When tricarbonyl(trimethylenemethane)ruthenium adsorbed on a full inhibitor layer of 3-hexyne (bound by hexyne → C6H9* + ½ H2; 3.4 per nm²) on bare W(110) surface (cell footprint 1.48 nm²) is calculated with r2SCAN+rVV10, the nearest-neighbor distance from the molecule's C to inhibitor H is 2.70 Å, the Ru height of the precursor above the pristine layer's top heavy atom is 3.3 Å and the net Bader charge on the adsorbed molecule is -0.02 e. We ran r2SCAN+rVV10 on bis(tert-butylimido)bis(dimethylamido)molybdenum adsorbed on a full inhibitor layer of bis(dimethylamino)dimethylsilane (bound by SiMe2(NMe2)2 + H* → SiC4H12N* + C2H7N; 2.1 per nm²) on amorphous SiO2 surface bearing 4.1 OH groups per nm² (cell footprint 1.45 nm²) (remark: one patch of a glass that a learned potential made; the slab has a lower form) and found that its nearest-neighbor distance from the molecule's C to inhibitor H is 2.69 Å, its Mo height of the precursor above the pristine layer's top heavy atom is 2.2 Å and its net Bader charge on the adsorbed molecule is 0.01 e.